Calculated properties

* Ti₄NbN₅ in I4/m, tetragonal: r2SCAN meta-GGA net magnetization 0.00 μ_B/atom